| Crystal | Space group | Case | Method | Remark | Shortest Sb–P interatomic distance [Å] | Sb–P stretching force constant for the nearest P atom [eV/Å²] | Interatomic distance r between Sb and its 2nd–4th closest P atoms [Å] | Bond-stretching force constant between antimony and each of its 2nd to 4th closest phosphorus atoms [eV/Å²] |
|---|---|---|---|---|---|---|---|---|
| zinc-blende InP | F-43m | Sb<sub>In</sub> defect, charge +1, 1 unpaired electron | HSE | from a small supercell, whose images affect the defect strongly | 2.60 | 5.1 | 2.61 | 4.3 |